Calculated properties

formula  symmetry  system  theory  remark  formation energy E_f of the most favorable swap defect between two different elements [eV]
As1 S1 Zr1  P4/nmm  elements: metals  r²SCAN+rVV10  -  2.92
ullmannite-type PdSbTe  -  -  r²SCAN+rVV10  -  0.17
Tl2ZnSnTe4  I-42m  -  r²SCAN+rVV10  -  0.38
ordered Rb0.75Na0.25Pb  Cmcm  elements: metals  r2SCAN  -  0.94
B1 Rh2 Zn2  Cmcm  -  r2SCAN  another defect is cheaper  1.35
ilmenite-type MgGeO3  R-3  elements: metals  r2SCAN  -  1.93
Fe4 Ni3  I4/mmm  elements: metals  r2SCAN  -  0.36
Fe1 Sc3 Si3  C2/m  elements: metals  r2SCAN  -  2.16
Ir4 Mn1 V3  Cmmm  -  r2SCAN  -  0.10
Ni8 Zn1  I4/mmm  -  r²SCAN+rVV10  -  -0.17
KNaSe  P4/nmm  elements: metals  r²SCAN+rVV10  -  0.90
Cd1 Cu2 Ge1 S3 Se1  Cm  -  r2SCAN  -  0.35